[HSE] an O vacancy in amorphous InGaZnO4, mean over 4 sites with 3 In + 1 Zn around the O site (remark: a learned potential made the glass; not checked against measurements): E_a,min (single vacancy hop, q = +2) = 0.92 eV
[HSE] interstitial H2 in amorphous InGaZnO_x (In:Ga:Zn = 10:1:1), mean across sites adjacent to voids (remark: a learned potential made the glass; not checked against measurements): lowest elementary-step barrier from H2 to a metal-bound hydrogen atom and a hydroxyl group in the 0 charge state = 0.43 eV, lowest single-hop migration barrier of H2 in charge state 0 = 1.03 eV
[HISS] an O vacancy in amorphous In-Zn oxide (In:Zn = 5:1), mean over sites (remark: a learned potential made the glass; not checked against measurements): E_a,min (single vacancy hop, q = +2) = 0.61 eV
[HISS] oxygen vacancy in amorphous In–Ga–Zn–O (In:Ga:Zn = 2:1:2), averaged over sites (remark: a learned potential made the glass; not checked against measurements): E_a,min (single vacancy hop, q = +2) = 0.64 eV
[r²SCAN] interstitial H in a non-crystalline In-Ga-Zn mixed oxide (In:Ga:Zn = 4:1:1 by moles of metal), averaged over sites (remark: a learned potential made the glass; not checked against measurements; in r2SCAN it would probably ionise first at some sites): minimum single-hop migration barrier of H among metal sites, q = -1 = 0.86 eV
[HSE] interstitial H in a non-crystalline In-Ga-Zn mixed oxide (In:Ga:Zn = 1:3:6 by moles of metal), 3-site average, local environment 1 In + 1 Zn (remark: a learned potential made the glass; not checked against measurements; in r2SCAN it would probably ionise first at some sites): minimum single-hop migration barrier of H among metal sites, q = -1 = 1.00 eV
[HISS] interstitial H in amorphous In-Zn oxide (In:Zn = 1:2), mean over sites (remark: a learned potential made the glass; not checked against measurements; only 5 of 28 sites gave a value; in r2SCAN it would probably ionise first at some sites; a larger cell would probably lower r2SCAN's barrier at most sites): lowest saddle-point energy relative to the metal-bound H state for a single hop to a hydroxyl, q = -1 = 1.21 eV
[r²SCAN] O vacancy occupied by two H in amorphous In-Ga oxide with In:Ga = 1:1, averaged over sites (remark: a learned potential made the glass; not checked against measurements): lowest energy barrier for converting two metal-bonded hydrogen atoms into one metal-bonded hydrogen and a hydroxyl group in a single hop (charge state 0) = 1.33 eV, minimum single-hop migration barrier of H among metal sites, q = 0 = 1.20 eV
[HSE] O vacancy holding one H in amorphous In-Zn oxide (In:Zn = 2:1), average of 5 sites, each coordinated by 3 In (remark: a learned potential made the glass; not checked against measurements; in r2SCAN it would probably ionise first at some sites): lowest saddle-point energy relative to the metal-bound H state for a single hop to a hydroxyl, q = +1 = 1.01 eV
[HSE06 (relaxed in HSE06)] oxygen vacancy in amorphous In–Ga–Zn–O (In:Ga:Zn = 2:1:3), averaged over sites (remark: a learned potential made the glass; not checked against measurements): E_a,min (single vacancy hop, q = +2) = 0.55 eV
[HSE] interstitial H in amorphous Ga-Zn-O with an Ga/Zn atomic ratio of 1/2, mean over 3 sites with 2 Zn around the hydroxyl's O (remark: a learned potential made the glass; not checked against measurements): minimum single-hop proton migration barrier to another O, q = +1 = 0.78 eV
[HSE06 (relaxed in HSE06)] interstitial H in a non-crystalline In-Ga-Zn mixed oxide (In:Ga:Zn = 1:2:1 by moles of metal), averaged over sites (remark: a learned potential made the glass; not checked against measurements; in r2SCAN it would probably ionise first at some sites): minimum single-hop migration barrier of H among metal sites, q = -1 = 0.87 eV
[HSE] interstitial H in amorphous In-Ga-O with an In/Ga atomic ratio of 1/2, averaged over sites (remark: a learned potential made the glass; not checked against measurements; in r2SCAN it would probably ionise first at some sites; a larger cell would probably lower r2SCAN's barrier at most sites): lowest saddle-point energy relative to the metal-bound H state for a single hop to a hydroxyl, q = -1 = 1.29 eV
[r²SCAN] O vacancy holding one H in amorphous Ga-Zn oxide (Ga:Zn = 2:1), averaged over sites (remark: a learned potential made the glass; not checked against measurements): lowest saddle-point energy relative to the metal-bound H state for a single hop to a hydroxyl, q = +1 = 1.32 eV, minimum single-hop migration barrier of H among metal sites, q = +1 = 1.81 eV
[DD-PBE0] interstitial H2 in amorphous InGaZnO_x (In:Ga:Zn = 1:4:1), mean across sites adjacent to voids (remark: a learned potential made the glass; not checked against measurements): lowest single-hop migration barrier of H2 in charge state 0 = 1.12 eV, lowest elementary-step barrier from H2 to a metal-bound hydrogen atom and a hydroxyl group in the 0 charge state = 0.82 eV
[HSE] oxygen vacancy in amorphous In–Ga–Zn–O (In:Ga:Zn = 2:1:1), mean for 3 oxygen sites, each surrounded by 1 In, 2 Ga and 1 Zn (remark: a learned potential made the glass; not checked against measurements): E_a,min (single vacancy hop, q = +2) = 0.76 eV
[r²SCAN] an O vacancy holding one H in amorphous In-Zn oxide (In:Zn = 1:3), mean over sites (remark: a learned potential made the glass; not checked against measurements; only 10 of 21 sites gave a value; in r2SCAN it would probably ionise first at some sites): minimum single-hop migration barrier of H among metal sites, q = +1 = 1.31 eV
[HSE] O vacancy occupied by two H in amorphous In-Ga-Zn oxide with In:Ga:Zn = 5:1:3, averaged over sites (remark: a learned potential made the glass; not checked against measurements; a larger cell would probably lower r2SCAN's barrier at most sites): lowest energy barrier for converting two metal-bonded hydrogen atoms into one metal-bonded hydrogen and a hydroxyl group in a single hop (charge state 0) = 1.37 eV, lowest energy barrier for two metal-bonded hydrogen atoms to combine into H2 in a single hop (charge state 0) = 1.14 eV
[HSE] interstitial H in amorphous Ga2O3, mean over 9 sites with 1 Ga around the site (remark: a learned potential made the glass; not checked against measurements): lowest saddle-point energy relative to the metal-bound H state for a single hop to a hydroxyl, q = -1 = 1.24 eV
[HISS] interstitial H in amorphous Ga-Zn-O with an Ga/Zn atomic ratio of 5/1, averaged over sites (remark: a learned potential made the glass; not checked against measurements): minimum single-hop proton migration barrier to another O, q = +1 = 0.76 eV, minimum single-hop migration barrier of H among metal sites, q = -1 = 0.84 eV, lowest saddle-point energy relative to the metal-bound H state for a single hop to a hydroxyl, q = -1 = 1.49 eV
[HSE06 (relaxed in HSE06)] an O vacancy holding one H in amorphous In-Zn oxide (In:Zn = 1:1), mean over sites (remark: a learned potential made the glass; not checked against measurements; in r2SCAN it would probably ionise first at some sites): lowest saddle-point energy relative to the metal-bound H state for a single hop to a hydroxyl, q = +1 = 1.23 eV
[HISS] interstitial H in amorphous In-Ga oxide (In:Ga = 2:1), mean over sites (remark: a learned potential made the glass; not checked against measurements): minimum single-hop proton migration barrier to another O, q = +1 = 0.82 eV
[r²SCAN] O vacancy holding one H in amorphous In-Ga oxide (In:Ga = 3:1), averaged over sites (remark: a learned potential made the glass; not checked against measurements; in r2SCAN it would probably ionise first at some sites): lowest saddle-point energy relative to the metal-bound H state for a single hop to a hydroxyl, q = +1 = 1.15 eV, minimum single-hop migration barrier of H among metal sites, q = +1 = 1.63 eV
[HISS] interstitial H in a non-crystalline In-Ga-Zn mixed oxide (In:Ga:Zn = 3:2:1 by moles of metal), averaged over sites (remark: a learned potential made the glass; not checked against measurements; in r2SCAN it would probably ionise first at some sites): minimum single-hop migration barrier of H among metal sites, q = -1 = 0.85 eV
[DD-PBE0] O vacancy occupied by two H in amorphous In-Ga-Zn oxide with In:Ga:Zn = 3:1:2, averaged over sites (remark: a learned potential made the glass; not checked against measurements; in r2SCAN it would probably ionise first at some sites; a larger cell would probably lower r2SCAN's barrier at some sites): lowest energy barrier for converting two metal-bonded hydrogen atoms into one metal-bonded hydrogen and a hydroxyl group in a single hop (charge state 0) = 1.17 eV
[HISS] interstitial H in a non-crystalline In-Ga-Zn mixed oxide (In:Ga:Zn = 1:1:2 by moles of metal), averaged over sites (remark: a learned potential made the glass; not checked against measurements): minimum single-hop proton migration barrier to another O, q = +1 = 0.79 eV
[HSE06 (relaxed in HSE06)] an O vacancy holding one H in amorphous In-Ga-Zn oxide (In:Ga:Zn = 2:3:1), mean over sites (remark: a learned potential made the glass; not checked against measurements; in r2SCAN it would probably ionise first at some sites): lowest saddle-point energy relative to the metal-bound H state for a single hop to a hydroxyl, q = +1 = 1.31 eV, minimum single-hop migration barrier of H among metal sites, q = +1 = 1.27 eV
[HSE] interstitial H in a non-crystalline In-Ga-Zn mixed oxide (In:Ga:Zn = 4:2:3 by moles of metal), averaged over sites (remark: a learned potential made the glass; not checked against measurements; only 10 of 24 sites gave a value; a larger cell would probably lower r2SCAN's barrier at most sites): lowest saddle-point energy relative to the metal-bound H state for a single hop to a hydroxyl, q = -1 = 1.17 eV
[DD-PBE0] interstitial H in amorphous In-Ga-Zn oxide (In:Ga:Zn = 3:1:1), mean over sites (remark: a learned potential made the glass; not checked against measurements; only 6 of 32 sites gave a value; a larger cell would probably lower r2SCAN's barrier at most sites): lowest saddle-point energy relative to the metal-bound H state for a single hop to a hydroxyl, q = -1 = 0.79 eV
[r²SCAN] an O vacancy holding one H in amorphous In-Ga-Zn oxide (In:Ga:Zn = 5:1:6), mean over sites (remark: a learned potential made the glass; not checked against measurements; in r2SCAN it would probably ionise first at some sites): lowest saddle-point energy relative to the metal-bound H state for a single hop to a hydroxyl, q = +1 = 1.07 eV, minimum single-hop migration barrier of H among metal sites, q = +1 = 1.36 eV